Calculated properties

GGA-PBEsol gives SnSi2Ge3 (space group P3m1) (-0.5% equibiaxial strain in (0001)) an atomic volume of 23.5 A^3/atom.